Calculated properties

hexagonal AlIn₂Mg₆ [P6̄2m, No. 189] by r²SCAN => Vzz(In) 12.3 ×10²¹ V/m², EFG asymmetry parameter η at the In site 0.00, abs(CQ) for In 229 MHz, max. NQR freq. (In) 38.2 MHz, Vzz(Al) 1.95 ×10²¹ V/m², EFG asymmetry parameter η at the Al site 0.00
monoclinic IrRb₃Cs₂O₆ [C2/m, No. 12] by r²SCAN => μ0M 0.095 T, spin polarisation at the Fermi level 100 %
monoclinic Pu₂AgLi₃S₆ [C2/m, No. 12] by r²SCAN => volume 20.1 Å3/atom
monoclinic AuLiI₄ [P2₁/c, No. 14] by r2SCAN+rVV10 shifted to the HSE06 gap => computed absorption threshold measured from the band-gap energy 0.18 eV, threshold energy for direct absorption of 10 per micrometer 1.76 eV, direct absorption coefficient at 589 nm 38 per μm, limiting efficiency of a 0.5-micrometre-thick solar cell based on the direct absorption spectrum 27.5 %
cubic RuCoVMg [F4̄3m, No. 216] by r²SCAN => unscreened plasma energy of the conduction electrons 1.94 eV, position of the lowest plasmon resonance 16.87 eV, solar absorptance at zero transmittance 38 %, visible light transmittance of a 10 nm film 10 %, mean imaginary part of the interband dielectric function from 800 to 2500 nm 42
triclinic VInTl₂Br₆ [P1̄, No. 2] by HSE06 => magnitude of the largest V magnetic moment within atomic spheres 1.85 μB
monoclinic V₂TiAg₂Se₆ [C2/m, No. 12] by r²SCAN => average Bader volume of Ag 19.0 Å³, average Bader volume of Ti 9.8 Å³, average Bader volume of V 10.6 Å³, average Bader volume of Se 27.0 Å³
Zr4Ga5Al [P4/m] by r²SCAN => plasma frequency 3.60 eV, rms band velocity at the Fermi level 4.31 ×10⁵ m/s, resistivity–mean free path product (ρλ) 17.7 ×10⁻¹⁶ Ω m², minimum plasma frequency 3.09 eV, maximum Drude plasma frequency 3.83 eV, best-axis ρλ 16.4 ×10⁻¹⁶ Ω m²
monoclinic Cr₃Mn₅Li₃O₁₆ [Cm, No. 8] by r2SCAN+U => computed electronic band gap 1.31 eV
GaGeBr [Cmcm] by r2SCAN+rVV10 => n(Ga 4s) per atom summed over filled states 1.1, occupied Ga 4s band center relative to the valence band maximum -7.03 eV, n(Ga 4p) per atom summed over filled states 1.6, n(Ge 4s) per atom summed over filled states 1.2, occupied Ge 4s band center relative to the valence band maximum -9.16 eV, n(Ge 4p) per atom summed over filled states 2.8
YbNiGa2 [Cmcm] by r²SCAN => n(Ga 4s) per atom summed over filled states 1.0, occupied Ga 4s band centre relative to EF -6.61 eV, n(Ga 4p) per atom summed over filled states 2.2, occupied Ga 4p band centre relative to EF -2.99 eV
BaCaLa2Te4 [P2/m] by r2SCAN+rVV10 => 11 component of the elastic stiffness tensor in Voigt notation 79.1 GPa, 12 component of the elastic stiffness tensor in Voigt notation 24.3 GPa, 13 component of the elastic stiffness tensor in Voigt notation 38.0 GPa, 22 component of the elastic stiffness tensor in Voigt notation 78.9 GPa, 23 component of the elastic stiffness tensor in Voigt notation 37.7 GPa, 33 component of the elastic stiffness tensor in Voigt notation 65.6 GPa